Compound, Space group, System, Theory, Result
MgB2O4, Pbcn, at 600 K, r2SCAN meta-GGA, a-axis phonon thermal conductivity κph 2.5 W/m-K; κL along b 8.4 W/m-K; LTC along the c-axis 2.3 W/m-K
AgAlGeSe4, I-4, at 300 K, r2SCAN+rVV10, a-axis phonon thermal conductivity κph 1.8 W/m-K; κL along b 1.8 W/m-K; LTC along the c-axis 1.9 W/m-K
Ba2CuAs2O8, C2/m, at 300 K, r2SCAN meta-GGA, κ_lat 2.3 W/m-K; isotopically pure lattice thermal conductivity 2.4 W/m-K; κph with boundary scattering for 100 nm grains 1.9 W/m-K; thermal diffusivity α (lattice only) 1.3 mm²/s; CV 1.84 MJ/(m³ K); mode-heat-capacity-weighted average anharmonic linewidth as a percentage of frequency 3.0
Ca5Sr3Te8, R-3m, at 600 K, r2SCAN+rVV10, κ_lat 2.8 W/m-K; isotopically pure lattice thermal conductivity 2.8 W/m-K; κph with boundary scattering for 100 nm grains 2.1 W/m-K; thermal diffusivity α (lattice only) 2.3 mm²/s; CV 1.22 MJ/(m³ K); mode-heat-capacity-weighted average anharmonic linewidth as a percentage of frequency 3.3